Simulation summary

1. Al24Ga7CoN32 in Cm: r2SCAN (remark: the magnetic order is undecided) maximum local moment m_max 2.67 μ_B, volume magnetization μ0M 0.07 T, magnetic energy difference ΔE = E_other − EFM (lowest-energy other order) 0.0 meV per magnetic atom